{"compound": "triclinic ordered GeSe0.25S0.75", "space_group": "P-1", "system": "Pt_Ge center, chemically ordered alloy, 2i lattice site, coordination shell of 2 S and 1 Se with mean radius 2.48 Å", "method": "DD-RSH-CAM", "shortest Pt–S separation, defect charge +1 [Å]": 2.37, "Pt dopant offset from the lattice site at q = +1 [Å]": 0.84, "shortest Pt–S separation, defect charge 0 [Å]": 2.32, "Pt dopant offset from the lattice site at q = 0 [Å]": 1.49, "shortest Pt–S separation, defect charge -2 [Å]": 2.33, "Pt dopant offset from the lattice site at q = -2 [Å]": 1.00}